Computed values

Within r²SCAN+U, Zr$_2$MoO$_6$ (space group P-1) is found to have a free path beyond which half of the heat is carried at 300 K by the Boltzmann equation in r2SCAN+U of 52.1 nm, a share of the heat-carrying phonons' scattering that is by four-phonon collisions at 300 K by the Boltzmann equation in r2SCAN+U of 2.0 % and a rise in the lattice thermal conductivity in r2SCAN+U at 300 K with one isotope of each element of 2.2 %. α-Cu3V2O8 (space group P-1) was studied in r²SCAN+U, where its free path beyond which half of the heat is carried at 300 K by the Boltzmann equation in r2SCAN+U equals 6.6 nm and its share of the heat-carrying phonons' scattering that is by four-phonon collisions at 300 K by the Boltzmann equation in r2SCAN+U equals 21.9 %. Ca$_2$TaMoO$_6$ (space group P2$_1$/m) was studied in r²SCAN+U, where its free path beyond which half of the heat is carried at 300 K by the Boltzmann equation in r2SCAN+U equals 29.8 nm and its share of the heat-carrying phonons' scattering that is by four-phonon collisions at 300 K by the Boltzmann equation in r2SCAN+U equals 8.5 %. Within r²SCAN+U, vanadium(III) oxyfluoride (space group Pmn2$_1$) is found to have a free path beyond which half of the heat is carried at 300 K by the Boltzmann equation in r2SCAN+U of 24.6 nm, a share of the heat-carrying phonons' scattering that is by four-phonon collisions at 300 K by the Boltzmann equation in r2SCAN+U of 4.0 % and a share of the lattice thermal conductivity in r2SCAN+U at 300 K that is left in grains of 50 nm of 63 %. Ba$_4$Mn$_3$O$_{10}$ (space group Cmce) was studied in r²SCAN+U, where its free path beyond which half of the heat is carried at 300 K by the Boltzmann equation in r2SCAN+U equals 21.8 nm and its share of the heat-carrying phonons' scattering that is by four-phonon collisions at 300 K by the Boltzmann equation in r2SCAN+U equals 10.0 %. Within r²SCAN+U, Li$_4$Ni$_3$Ti$_3$Sb$_2$O$_{16}$ (space group Cm) is found to have a free path beyond which half of the heat is carried at 300 K by the Boltzmann equation in r2SCAN+U of 49.8 nm, a share of the heat-carrying phonons' scattering that is by four-phonon collisions at 300 K by the Boltzmann equation in r2SCAN+U of 13.8 % and a share of the lattice thermal conductivity in r2SCAN+U at 300 K that is left in grains of 50 nm of 55.9 %. Within r²SCAN+U, LaMnGaO5 (space group Pbam) is found to have a free path beyond which half of the heat is carried at 300 K by the Boltzmann equation in r2SCAN+U of 120.2 nm and a share of the heat-carrying phonons' scattering that is by four-phonon collisions at 300 K by the Boltzmann equation in r2SCAN+U of 2.4 %. Within r²SCAN+U, double perovskite Tb$_2$NiMnO$_6$ is found to have a free path beyond which half of the heat is carried at 300 K by the Boltzmann equation in r2SCAN+U of 72.8 nm, a share of the heat-carrying phonons' scattering that is by four-phonon collisions at 300 K by the Boltzmann equation in r2SCAN+U of 5.0 % and a share of the lattice thermal conductivity in r2SCAN+U at 300 K that is left in grains of 50 nm of 48.1 %. inverse trirutile Cr2WO6 (space group P42/mnm) was studied in r²SCAN+U, where its free path beyond which half of the heat is carried at 300 K by the Boltzmann equation in r2SCAN+U equals 154.9 nm, its share of the heat-carrying phonons' scattering that is by four-phonon collisions at 300 K by the Boltzmann equation in r2SCAN+U equals 2.9 % and its rise in the lattice thermal conductivity in r2SCAN+U at 300 K with one isotope of each element equals 1.38 %. Within r²SCAN+U, WSi2O6 (space group C2/c) is found to have a free path beyond which half of the heat is carried at 300 K by the Boltzmann equation in r2SCAN+U of 17.2 nm and a share of the heat-carrying phonons' scattering that is by four-phonon collisions at 300 K by the Boltzmann equation in r2SCAN+U of 13.6 %. NaV(HPO$_4$)(PO$_4$) (space group Pc) was studied in r²SCAN+U, where its free path beyond which half of the heat is carried at 300 K by the Boltzmann equation in r2SCAN+U equals 12.6 nm and its share of the heat-carrying phonons' scattering that is by four-phonon collisions at 300 K by the Boltzmann equation in r2SCAN+U equals 17.0 %. Within r²SCAN+U, ferberite (FeWO4) (space group P2/c) is found to have a free path beyond which half of the heat is carried at 300 K by the Boltzmann equation in r2SCAN+U of 13.6 nm and a share of the heat-carrying phonons' scattering that is by four-phonon collisions at 300 K by the Boltzmann equation in r2SCAN+U of 5.0 %.